First-principles data

[DFT (r2SCAN)] RhZn (Pm-3m): shear modulus μ = 83.6 GPa, Young's modulus E = 220 GPa
[r2SCAN+rVV10] Ag2Nb2S5 (Pmm2): calculated density = 4.52 g/cc, ΔE vs. competing phases = 111 meV atom⁻¹, crystal binding energy relative to isolated atoms = 4.68 eV/atom, density of states at the Fermi energy = 0.36 per eV per atom
[DFT (r2SCAN)] L12 Pt₃Sn: bulk modulus B0 = 222 GPa
[DFT (PBEsol)] Ba₁₀Ir₃O₁₈(O₂) (#5): ΔHf = -2.1 eV/atom
[DFT (r2SCAN)] Ga₂MoO₅ (#2): ΔHf = -2.0 eV/atom
[DFT (r2SCAN)] ScPdB (P-62m): calculated density = 6.67 g/cc, ΔE vs. competing phases = 237 meV atom⁻¹, crystal binding energy relative to isolated atoms = 5.44 eV/atom, density of states at the Fermi energy = 0.45 per eV per atom
[DFT (r2SCAN)] aluminium oxide (#10): computed bandgap = 5.2 eV [experiment: Al2O3 (α, R-3c): band gap = 8.8 eV (direct)]
[DFT (r2SCAN)] WBeB (#62): net magnetic moment μ = 0.0 μ_B/atom
[DFT (r2SCAN)] Ag₂TiWO₆ (#15), spin-unpolarized: ΔHf = -2.0 eV/atom
[DFT (r2SCAN)] Mn₂NF (#33): calculated density = 4.32 g/cc, ΔE vs. competing phases = 226 meV atom⁻¹, crystal binding energy relative to isolated atoms = 4.26 eV/atom
[r2SCAN+U+rVV10] molybdenum tetrafluoride (#15): net magnetic moment μ = 0.0 μ_B/atom
[DFT (r2SCAN)] NiTi₂NbN₅ (#187) (remark: the magnetic order is undecided): largest atomic magnetic moment = 0.35 Bohr magnetons, magnetization = 0.00 T, magnitude of the spin polarisation P at the Fermi energy = 0.00 %, min(E_non-FM) − EFM = -4 meV per magnetic atom